Calculated properties

Within a mean-field microkinetic model on RPBE//rev-vdW-DF2 (worse than guessing on published processes), W deposition on an W(110) substrate by thermal ALD with sequential exposures to WF6 and then (CH3)3CNH2 (doses: 10 Pa for 2 s then 100 Pa for 10 s, with 5 s purges) (remark: this model missed its lab check; no growth of W; that may be false, as this functional puts deposition too far uphill) is found to have a net W growth per cycle at 100 °C of 0.00 atoms/nm², a net W growth per cycle at 200 °C of 0.00 atoms/nm² and a net W growth per cycle at 300 °C of -0.041 atoms/nm².